[r2SCAN+rVV10] freestanding (111)-oriented Hf0.5Zr0.5O2 thin film 8 cation layers thick, cut from the ferroelectric orthorhombic Pca2_1 phase, Ps along c, interleaved Hf and Zr atomic layers, double-sided H2O adsorption, 4 per side per 45 Å² cell (remark: not checked against measurements; some molecules are loosely bound and turn easily; sensitive to the arrangement of H; the k-mesh can miss a band edge): bulk-based EA of the positively polarized surface = 0.00 eV, Eea relative to the bulk conduction-band edge (negatively polarised face) = 4.33 eV
[one-shot HSE06 on r2SCAN+rVV10 orbitals and geometries] free-standing (010) slab of monoclinic (P21/c) ZrO2 with 6 cation layers, with 2 NH in place of 2 O per face in a 27 Å² surface unit cell (remark: not checked against measurements; sensitive to the arrangement of H; the k-mesh can miss a band edge): mean electron affinity χ of the two faces, referenced to the bulk conduction band minimum = 1.36 eV
[HSE06 on r2SCAN+rVV10 geometries] freestanding (100)-oriented HfO2 thin film 6 cation layers thick, cut from the ferroelectric orthorhombic Pca2_1 phase, 1 × 2 surface unit cell, both faces bare, polar direction [001] (remark: not checked against measurements; the k-mesh can miss a band edge): mean electron affinity χ of the two faces, referenced to the bulk conduction band minimum = 2.63 eV
[one-shot HSE06 on r2SCAN+rVV10 orbitals and geometries] isolated TiO2(112) slab of 6 cation layers cleaved from bulk anatase (I41/amd), εxx = εyy = +2%, clean slab (remark: not checked against measurements; one-shot gaps come out too wide in this compound; the k-mesh can miss a band edge): mean electron affinity χ of the two faces, referenced to the bulk conduction band minimum = 4.78 eV
[one-shot HSE06 on r2SCAN+rVV10 orbitals and geometries] unsupported w-GaN(11-20) film (P6_3mc, 10 cation layers), HCl adsorbed on both faces, 1 per 29 Å² on each (remark: not checked against measurements; sensitive to the arrangement of H; the k-mesh can miss a band edge): mean electron affinity χ of the two faces, referenced to the bulk conduction band minimum = 4.58 eV
[r2SCAN+rVV10] freestanding corundum-type Al2O3 (α phase, R-3c) nanosheet with (11-20) faces and a thickness of 6 cation layers, Miller indices referred to a 4.8 × 4.8 × 13.0 Å cell, 4 H2O adsorbed per 36 Å² surface cell on each side (remark: not checked against measurements; some molecules are loosely bound and turn easily; sensitive to the arrangement of H; the k-mesh can miss a band edge): EEA from the bulk CB edge on the high-vacuum-level side of the film = -0.35 eV, bulk-based EA of the surface with the lower E_vac = -0.87 eV
[r2SCAN+rVV10] unsupported w-AlN(0001) film (P6_3mc, 6 cation layers), 2×2 lateral cell of 33 Å², positive face decorated with NH2⁻ and negative face with H⁺, 3 per face per cell (remark: not checked against measurements; sensitive to the arrangement of H; the k-mesh can miss a band edge): bulk-based EA of the positively polarized surface = 0.90 eV, Eea relative to the bulk conduction-band edge (negatively polarised face) = -0.65 eV
[r2SCAN+rVV10] isolated slab of 7 cation layers cleaved from bulk rutile GeO2 (P42/mnm) along the (001) plane, uncovered surfaces (remark: not checked against measurements; the k-mesh can miss a band edge): mean electron affinity χ of the two faces, referenced to the bulk conduction band minimum = 4.78 eV